When the (110) surface of W in Im-3m (8.9 Å film) is calculated with DFT-PBE (remark: doubtful: it includes the strain energy of another functional's geometry), the surface formation energy is 3.34 J m⁻². Measurements on W (bcc, Im-3m) find a mean surface energy of 2.8 J/m².
When the (001) surface of ZrTiSi4 in C2/m (7.2 Å film) is calculated with DFT-r2SCAN, the surface formation energy is 1.60 J m⁻².
We ran PBE+D3(BJ) on a free-standing 2D crystal of GaS in R-3m (number of layers: 2) and found that its CBM depth below vacuum is 3.83 eV.
When the point defect P_Se in B2CSe in R3m (site fraction 1/7) is calculated with DFT-PBE (remark: doubtful), the c lattice constant is 19.78 angstrom.
We ran DFT (LDA) on wurtzite BP in P63mc (remark: doubtful: it includes the strain energy of another functional's geometry) and found that its ΔHf is -0.43 eV atom⁻¹. Experiment gives BP (cubic, F-43m) a formation enthalpy of -115.5 kJ/mol (298 K).
When the (11-20) surface of Fe5Ni in R-3m (3.9 Å film) is calculated with DFT-PBE, the density of states N(E) averaged over approximately EF ± 0.2 eV is 1.128 states/eV per atom, the spin polarization near the Fermi level is -65.71 % and the maximum local spin moment is 2.873 Bohr magnetons.
When the neutral point defect Cd_Zr in CdZrN2 in R-3m (28-atom cell, chemical potentials of the pure elements) is calculated with MACE-MPA-0 (machine-learned potential), the formation energy E_f is 5.77 eV.
We ran vdW-DF2 on the neutral point defect Vac_Ta (site 2 of 2) in Ta3SnS6 in P6_3/mcm (supercell of 40 atoms) and found that its density of states N(E) averaged over approximately EF ± 0.4 eV is 0.351 states/eV per atom.